First-principles data

PBE+D3(BJ) predicts that a two-dimensional structure of monoclinic arsenic(III) selenide in P21/c (1 monolayer) has an electron affinity (EA) of 3.80 eV.

PBE+D3(BJ) predicts that a two-dimensional structure of rhombohedral AsSbSeTe2 in R3m (1 monolayer) has an electron affinity (EA) of 4.10 eV.

r2SCAN meta-GGA predicts that the (0001) facet of low quartz (silicon dioxide) (7.3 Å thick film) has an electron affinity (EA) of 4.45 eV. Experimentally, SiO2 (phase not stated) has an electron affinity of 0.9 eV.

HSEsol gives a two-dimensional structure of rhombohedral BiSbSeTe2 in R3m (1 monolayer) (remark: doubtful) an electron affinity (EA) of 4.71 eV.